DFT results

crystal, space group, system, theory, remark, result
AlPt₂Mg₃, Fd3̄m, "point defect Au_Pt, 1 of 8 replaced", PBE, doubtful: it includes the strain energy of another functional's geometry, ΔE_sub 0.89 eV
PtTiSe₂STe, -, 2D form, r2SCAN, doubtful, CBM depth below vacuum 4.62 eV
Al₅Co, P2/m, "(001) facet, thickness t = 13.0 Å", PBE, -, WF 4.09 eV
ordered Ge₀.₂₅Si₀.₇₅, R3m, "point defect Fᵢ×, Ge-rich case, periodic cell with 28 atoms", SevenNet-0 (machine-learned potential), -, E_f -1.88 eV
MoWNb, Cmcm, "(001) facet, thickness t = 6.8 Å", PBE, -, γ_surf 2.90 J m⁻²
chalcopyrite SnMgP₂, -, "point defect Va_P×, supercell size: 32 atoms, reference: pure elements", MACE-MPA-0+D3(BJ) (machine-learned potential), -, E_f 1.38 eV
PtZrS₂Se₂, -, 2D form, HSEsol, -, calculated widest band gap in the vicinity of the Fermi level 1.512 eV; calculated energy gap between occupied and unoccupied states 1.512 eV
ordered Hf₀.₅Zr₀.₅O₂, Cmmm, "point defect Va_Hf×, simulation box of 24 atoms", r2SCAN, -, max. atomic spin moment ms 0.620 μB
Sb₆STe₈, C2/m, "2D form, 1-layer-thick film", LDA, -, "calculated direct gap Eg,dir 0.871 eV"
Zn₄Mg₃O₇, R3m, "point defect Va_Zn× (site 1 of 4), supercell size: 42 atoms, reference: pure elements", MACE-MPA-0 (machine-learned potential), -, E_f 4.65 eV
SnWS₄, Imma, -, PBEsol, -, unit-cell parameter a 6.650 angstrom; cell parameter along the b axis 7.557 angstrom; lattice parameter c 10.66 angstrom; ρ 5.342 g cm⁻³; mean nearest-neighbor separation 2.425 angstrom; avg. distance from Sn to its 6 NNs 2.630 angstrom
ordered ZnS₀.₇₅Se₀.₂₅, Cm, "(010) facet, thickness t = 3.9 Å", LDA, -, CBM depth below vacuum 3.33 eV
SnF₄, I4/mmm, "2D form, thickness of 3 layers", r²SCAN+rVV10, -, ionisation energy 11.33 eV
Ni₃Te₂, P2₁/m, "(010) facet, thickness t = 7.6 Å", MACE-MPA-0 (machine-learned potential), -, γ_surf 0.74 J m⁻²
pyrite FeS2, Pa-3, "Mn substituting for Fe, 1 in 8", PBE, -, net spin magnetic moment per cell 0.999 μB; max. atomic spin moment ms 1.136 μB
AlSi₅Ge₆, P3m1, short dopant–dopant distance, LDA, doubtful, pairwise interaction energy ΔE_int (positive = repulsive) 0.397 eV